Computed values

| Formula | Space group | Theory | Remark | Highest optical phonon frequency at Γ [cm^-1] |
|---|---|---|---|---|
| Y4N2Te3 | C2/m, no. 12 | PET-MAD-S 1.6 (machine-learned potential) | without LO-TO splitting | 628 |
| Sr2RuCuO6 | I4/m, no. 87 | DFT-r2SCAN | doubtful: it relaxed to a cell whose proportions differ from the given one's by over 8%; without LO-TO splitting | 668 |
| YCuBi2 | P4/nmm, no. 129 | PET-MAD-S 1.6 (machine-learned potential) | without LO-TO splitting | 143 |
| V2Se3 | P21/m, no. 11 | PET-OMat-S (machine-learned potential) | without LO-TO splitting | 338 |
| Sr5CaZn4 | P4/mmm | DFT-PBEsol | without LO-TO splitting | 132 |
| WFePt2 | I4/mmm, no. 139 | DFT-PBEsol | without LO-TO splitting | 235 |
| Sr2Ga3 | Cmcm, no. 63 | MACE-MPA-0 (machine-learned potential) | without LO-TO splitting | 178 |
| Zr2TiSi2 | P4/mbm, no. 127 | PET-OMAD-S (machine-learned potential) | without LO-TO splitting | 414 |
| BaIrAlO6 | P312, no. 149 | MACE-MPA-0+D3(BJ) (machine-learned potential) | without LO-TO splitting | 679 |
| MnCo4Ni8 | C2/m, no. 12 | DFT-PBEsol | without LO-TO splitting | 294 |
| LaRu2AlO6 | Pmn21, no. 31 | MACE-MPA-0 (machine-learned potential) | without LO-TO splitting | 595 |
| RuIr8 | I4/mmm, no. 139 | DFT-PBEsol | without LO-TO splitting | 214 |
| CsRbTlSb | Imm2, no. 44 | PET-OMat-S (machine-learned potential) | without LO-TO splitting | 105 |
| Cu2Zn3 | Fdd2, no. 43 | DFT-PBEsol | without LO-TO splitting | 246 |
| Zr3TiMo2N6 | C2/m, no. 12 | MACE-MPA-0 (machine-learned potential) | without LO-TO splitting | 553 |
| MgHfIr2 | P4/mmm, no. 123 | PET-MAD-S 1.6 (machine-learned potential) | without LO-TO splitting | 338 |
| NaAcPb2S4 | I4/mmm, no. 139 | PET-OMat-S (machine-learned potential) | without LO-TO splitting | 209 |
| LaNi2In | P63/mmc, no. 194 | DFT-PBEsol | without LO-TO splitting | 217 |
| PdPbF6 | R-3m, no. 166 | DFT-PBEsol | without LO-TO splitting | 567 |
| Fr2PdH6 | Fm-3m, no. 225 | PET-MAD-S 1.6 (machine-learned potential) | without LO-TO splitting | 2061 |
| Pd7AlGe2 | I4/mmm, no. 139 | DFT-PBEsol | without LO-TO splitting | 251 |
| LaRuCoB2 | I-4m2 | DFT-PBEsol | without LO-TO splitting | 654 |
| RuCo4Ni | Amm2, no. 38 | MACE-MPA-0 (machine-learned potential) | without LO-TO splitting | 242 |
| Ti5Ru6Al | Immm | DFT-PBEsol | without LO-TO splitting | 345 |
| Hf5Zn | Cmmm, no. 65 | PET-OMat-S (machine-learned potential) | without LO-TO splitting | 145 |
| CdZn3Se2Te2 | Cm, no. 8 | MACE-MPA-0 (machine-learned potential) | without LO-TO splitting | 188 |
| Ba2Ag2S2Se | C2/m, no. 12 | DFT-PBEsol | without LO-TO splitting | 249 |
| CaInClBr2 | Cmcm, no. 63 | DFT-PBEsol | without LO-TO splitting | 240 |
| MnNi3Ga | C2/c, no. 15 | DFT-PBEsol | without LO-TO splitting | 304 |
| FeCo3Pd2 | P3m1, no. 156 | DFT-r2SCAN | without LO-TO splitting | 296 |
| La2Rh2Au | P4/mbm | DFT-PBEsol | without LO-TO splitting | 159 |
| Au6Cu5 | Immm, no. 71 | MACE-MPA-0 (machine-learned potential) | without LO-TO splitting | 188 |